Computed values

ωB97M-V//PBE0-D3(BJ) gives the gas-phase reaction PH2(NiPr2) → PH2 + NiPr2 (remark: not checked against measurements) a bond dissociation enthalpy at 298 K of 272.9 kJ/mol, a Gibbs energy of reaction at 298 K and 1 bar of 220 kJ/mol, a Gibbs energy of reaction at 500 K and 1 bar of 183 kJ/mol and a Gibbs energy of reaction at 700 K and 1 bar of 147 kJ/mol.

r2SCAN meta-GGA predicts that substitutional In on the W site at the maximum of the generalized stacking fault energy (GSFE) curve for 1/2[1-11] slip on the (110) plane in cubic W [Im-3m] has a Bader charge of In (on the site nearest the fault plane) of 0.04 e, a distance from In to its nearest atom (on the site nearest the fault plane) of 2.795 Å, a Bader charge of In (far from the fault) of 0.10 e, a distance from In to its nearest atom (far from the fault) of 2.809 Å and a relaxation volume (far from the fault) of 3.4 Å³.

LAK on r²SCAN geometries predicts that an O atom (bonded to 1 In, 1 Ga and 1 Zn; 3.28 Å from the defect) at an O vacancy (charge 0; the missing O was bonded to 2 In and 2 Zn; nearest metals In at 1.6 Å, Zn at 1.8 Å, Zn at 2.1 Å, In at 2.3 Å and Ga at 3.7 Å) in amorphous InGaZnO_x (In/Ga/Zn molar ratio 5/1/6) (remark: such values missed their lab check; a learned potential made the glass) has a quadrupole coupling C_Q of ¹⁷O of 5.85 MHz.

HSE06//r²SCAN+rVV10 gives Si(111), with one H on each top Si atom, after adsorbing 5.2 H per nm² (1.15 nm² cell) (remark: a rebuilt layer, which a real surface needn't reach; r2SCAN+rVV10 missed its lab check on level shifts) a shift of the vacuum level from the unmodified surface (against the potential deep in the slab) of 0.09 eV.

DFT-LDA gives tetragonal (P42/nmc) Hf0.5Zr0.5O2 with Ca on 6.25% of the cation sites and compensating vacancies on 3.12% of the O sites (stress-free, one quasi-random Hf15Zr15Ca2O62 cell) (remark: not checked against measurements; the tetragonal cell is distorted, and is tetragonal only on average) a theoretical band gap (counting any defect levels) of 4.0 eV.

r²SCAN+rVV10 gives a freestanding (0001)-oriented film of wurtzite ZnO (P63mc, 6 cation layers thick) ((2×2) surface cell of 36 Å², Cl⁻ added to the positive face and H⁺ to the negative face, 2 of each) (remark: not checked against measurements) a mean bond length of Cl bound to 3 cations (at the polarization's positive face) of 2.49 Å, a mean Bader charge of Cl bound to 3 cations (at the polarization's positive face) of -0.62 e, a mean bond length of O bound to 4 cations (at the polarization's positive face) of 1.98 Å and a mean Bader charge of O bound to 4 cations (at the polarization's positive face) of -1.26 e.

r²SCAN-D4//ωB97X-D3(BJ) predicts that gaseous RhBr(CO)2 (name: bromodicarbonylrhodium) (remark: not checked against measurements) has a vertical ionization energy of 9.29 eV, an adiabatic ionization energy of 9.16 eV, a vertical electron affinity of 1.88 eV, an adiabatic electron affinity of 2.42 eV and an anion vertical detachment energy of 2.84 eV.

RPBE//rev-vdW-DF2 gives CHCHCHC on the (211) surface of iridium (remark: the same calculation in rev-vdW-DF2 missed its lab check) a formation energy (against CH4(g) and H2(g)) of 4.49 eV.

rev-vdW-DF2 predicts that Mo(CH3NCH2)(N(CH3)2)3 adsorbed on Si-terminated tetragonal MoSi2(112) has a shortest bond from adsorbate Mo to surface Si of 2.55 Å, a shortest bond from adsorbate C to surface Si of 1.95 Å, a shortest bond from adsorbate N to surface Si of 1.84 Å, a longest Mo-N bond length within the adsorbate of 2.44 Å and a longest C-N bond length within the adsorbate of 1.48 Å.

ωB97X-D3(BJ) predicts that the pre-reactive complex in the gas-phase reaction of IrF6 with (CH3)3CNH2 forming Ir((CH3)3CNH)F5 and HF (spin-3/2 state) has a Ir-F distance (bond that the reaction breaks) of 1.95 Å, a Ir-F Mayer bond order (bond that the reaction breaks) of 0.61, a H-N distance (bond that the reaction breaks) of 1.05 Å, a H-N Mayer bond order (bond that the reaction breaks) of 0.87, a Ir-N distance (bond that the reaction forms) of 3.31 Å and a Ir-N Mayer bond order (bond that the reaction forms) of 0.02.

LAK + Boltzmann transport with a constant relaxation time predicts that cubic Li2RhGa [F-43m] (r2SCAN-optimized geometry) (remark: the same calculation in r2SCAN missed its lab check on Hall coefficients for a constant mean free path; the mean Hall coefficient's sign depends on the scattering that is assumed) has an ordinary weak-field Hall coefficient at 295 K (negative if electron-like) of 0.139 ×10⁻¹⁰ m³/C.

r²SCAN+rVV10 gives polar orthorhombic (Pca21) HfO2 with Sc on 6.25% of the cation sites, compensating vacancies on 1.56% of the O sites and uncompensated vacancies on 1.56% of the O sites (stress-free, one quasi-random Hf30Sc2O62 cell, single domain, axis 1 the long one and 3 along the polarization as counted from fluorite) (remark: not checked against measurements) an elastic constant C44 of 90 GPa, an elastic constant C55 of 91 GPa and an elastic constant C66 of 126 GPa.

r²SCAN+rVV10 predicts that La-substituted wurtzite GaN (16.7% cation-site substitution) ((0001) monodomain film, in-plane biaxial strain -3%, a single quasi-random Ga40La8N48 configuration) has a clamped-ion piezoelectric constant e33 of -1.10 C/m², an internal-strain part of the piezoelectric constant e33 of 1.59 C/m² and a clamped-ion elastic constant C33 of 405 GPa.

rev-vdW-DF2 gives Mo(C2H5)Cp2Cl adsorbed on Mo(110) (remark: some starts fell apart, so it may be short-lived) a C-H bond length within the adsorbate of 1.15 Å and a Mo-Cl bond length within the adsorbate of 2.65 Å.

transition-state theory on rev-vdW-DF2//r²SCAN+rVV10 predicts that the reaction [CHO2]* + HfCl4 → Cl* + [CHO2]HfCl3* at a full inhibitor layer of HCOOH (bound by HCOOH + OH* → CHO2* + H2O; 6.7 per nm²), less one molecule per cell, on amorphous HfO2 with 6.7 OH/nm² (1.19 nm² slab cell, gas phase at 10 Pa) (remark: not checked against measurements; from a constrained structure, not a true saddle; in the adsorbed product the ligand only bridges to the surface; one patch of a glass that a learned potential made; other bonds change too; the product can fall back, so it assumes a further step that takes 1 s; with estimated vibrations) has a log10 of the net rate per site in s⁻¹, ignoring competing reactions (150 °C) of -1.9, a log10 of the net rate per site in s⁻¹, ignoring competing reactions (250 °C) of -4.1 and a log10 of the net rate per site in s⁻¹, ignoring competing reactions (350 °C) of -5.6.

HSE06 hybrid DFT gives wurtzite AlN with Ga on 4.17% of the cation sites and Y on 4.17% of the cation sites (stress-free, one quasi-random Al44Ga2Y2N48 cell) (remark: not checked against measurements) a lattice constant a of 3.138 Å and a lattice constant c of 5.006 Å.

DFT (PBEsol) predicts that randomly located silicon vacancy defects (V_Si) in hexagonal NbSi2 [P6_222] (3.2 defects per 100 lattice sites, i.e. 5% of the Si sublattice) has a typical distance from Nb to the nearest Nb of 3.22 Å, a typical distance from Nb to the nearest Si of 2.60 Å and a typical distance from Si to the nearest Si of 2.56 Å.

r²SCAN+rVV10//rev-vdW-DF2 gives CCO* → C2* + O* on Ru(0001) precovered with 13.8 O/nm² (surface cell area 1.02 nm²) (remark: not checked against measurements) a reaction energy (each species adsorbed separately) of 3.54 eV.

PBEsol on HSE06 geometries predicts that As on Si's site next to B on Si's site in alpha-quartz SiO2 [P3221] (charge +1, spin 1/2, about C1 symmetry) (remark: HSE06, which gave the structure, may spread the hole too far) has a net spin on all the As atoms of 0.00 electrons, a net spin on all the B atoms of -0.01 electrons, a net spin on all the O atoms of 1.01 electrons and a net spin on all the Si atoms of 0.00 electrons.

rev-vdW-DF2 predicts that decomposition of surface-bound Ni(CH3NC(CH3)NCH2) to adsorbed Ni and adsorbed CH3NC(CH3)NCH2 on nickel (111) has a Ni-N distance in the transition state (breaking bond) of 2.63 Å, a magnitude of the transition state's imaginary frequency (rigid slab) of 65 cm-1, a net Bader charge on the adsorbate in the transition state of -0.47 e and a zero-point correction to the forward barrier of 0.02 eV.

transition-state theory on r²SCAN+rVV10 with RPBE's prefactor gives a single Cu adatom on Co(0001) with Mg in a quarter of its top layer (remark: not checked against measurements; the added element's arrangement is assumed) a rate per path of hopping in the easiest direction (25 °C) of 43 s⁻¹, a rate per path of hopping in the easiest direction (100 °C) of 6400 s⁻¹, a rate per path of hopping in the easiest direction (250 °C) of 1.9e+06 s⁻¹ and a rate per path of hopping in the easiest direction (400 °C) of 4.6e+07 s⁻¹.

r²SCAN-D4/SMD//B3LYP-D4 predicts that the aqueous reaction H2O + Si(OH)3(SiH3) → Si(OH)4 + SiH4 (undissociated molecules at 1 mol/L in pure water, no explicit solvent) (remark: checked against only a few measurements) has a Gibbs energy of reaction at 25 °C of -124.5 kJ/mol.

r²SCAN+rVV10 gives a 4-atom Mg cluster on monolayer WSe2 (unreacted with the surface) (remark: this method missed its lab check) an energy of the heaped or upright form less the flat-lying form of -0.02 eV.

HSE06 on r²SCAN+rVV10 geometries predicts that Ga-substituted wurtzite Al0.75Sc0.25N (8.33% cation-site substitution) (0% biaxially strained (0001) film, disorder represented by a single Al32Sc12Ga4N48 SQS, concerted polarization flip through the flat-layered hexagonal structure) has a theoretical band gap (at the transition state) of 2.9 eV.

rev-vdW-DF2 predicts that solid Sn(S2CNEt2)2(Me)2 (crystalline molecular solid, C2/c symmetry, primitive-cell Z = 6) has a density of 1.574 g/cm³, a lattice constant along the unique axis of 12.230 Å and a lowest optical phonon wavenumber at Γ of 11 cm-1.

r2SCAN meta-GGA gives WSi2 [I4/mmm] (C11b structure, in biaxial tension in (110), equal strains in the plane, free along its normal) (remark: not checked against measurements; approximate; only a few wavevectors were tested) a true stress at the first instability (by a soft phonon) of 31.8 GPa and an engineering biaxial strain at the first instability of 8.7 %.

r²SCAN+rVV10 gives a 4-atom In cluster on bare Ta-terminated θ-TaN(0001) (lowest-lying isomer found, unreacted with the support) (remark: this method missed its lab check; a larger cell may hold a lower, longer shape; the program warned about an electronic state; the slab's magnetism may be an artefact) a binding energy per atom against isolated adatoms (positive if bound) of 0.25 eV, an energy to detach one atom as an isolated adatom of 0.41 eV, a binding energy per atom against free atoms (positive if bound) of 3.73 eV and an energy to split into adsorbed clusters of 2 and 2 atoms of 0.76 eV.

r²SCAN+rVV10 predicts that GaEt3 adsorbed on bare amorphous InGaZnO4 (coverage 0.86 per nm², reacted: split into GaC4H10 (on O) and C2H5 (on Ga), 1 Ga-C bond opened) (remark: not checked against measurements; one small patch, and a learned potential made the glass; other products may be lower) has a reactive adsorption energy from the gas (negative if exothermic) of -2.92 eV.

HSE06 (partly with r²SCAN force constants) + T-matrix and Boltzmann transport gives Cu on Ge's site in diamond-cubic Ge [Fd-3m] (charge -3, no free-carrier scattering) (remark: the same calculation in r2SCAN missed its lab check on dopants that give free carriers; from a small supercell, whose images affect the defect strongly) a threshold defect concentration (lowering the lattice thermal conductivity at 300 K by 10%) of 1.1e+19 cm⁻³ and a threshold defect concentration (lowering the lattice thermal conductivity at 300 K by 50%) of 2e+20 cm⁻³.

r²SCAN with HSE06 band edges gives the silver interstitial in β-Ga2O3 (optimal growth conditions for doping, Ag at 0 eV on a chemical-potential scale where the pure element is 0) (remark: a lower state may be missing; not checked against measurements) a formation energy with Fermi level at valence band top (charge +2) of 0.24 eV, a formation energy with Fermi level at valence band top (charge +1) of 1.45 eV and a formation energy with Fermi level in mid gap of 3.55 eV.

HSE06 ΔSCF on r²SCAN geometries predicts that the metal atom (of those within 4 Å) whose 1s level changes most at interstitial H (charge +1) in amorphous In-Ga-Zn oxide (In:Ga:Zn = 3:1:2) (remark: not checked against measurements; a learned potential made the glass; without the cell's charged background, about 0.2 eV higher per unit of positive charge; some sites aren't minima in HSE06; some sites include a lasting rearrangement of the glass) has a core-level Ga 2p binding-energy shift (relative to its element's mean in the defect-free film, mean over 6 sites where that is Ga) of 0.03 eV, a core-level Ga 2p binding-energy shift (relative to its element's mean in the defect-free film, lowest of 6 sites where that is Ga) of -0.50 eV, a core-level Ga 2p binding-energy shift (relative to its element's mean in the defect-free film, highest of 6 sites where that is Ga) of 0.58 eV, a core-level In 3d binding-energy shift (relative to its element's mean in the defect-free film, mean over 10 sites where that is In) of 0.10 eV, a core-level In 3d binding-energy shift (relative to its element's mean in the defect-free film, lowest of 10 sites where that is In) of -0.35 eV and a core-level In 3d binding-energy shift (relative to its element's mean in the defect-free film, highest of 10 sites where that is In) of 0.39 eV.

ωB97M-V//ωB97X-D3(BJ) gives the SiCl2(OH) + OH⁺ product channel in the gas-phase dissociation of SiCl2(OH)2⁺ (remark: not checked against measurements) a dissociation energy at 0 K of 7.67 eV.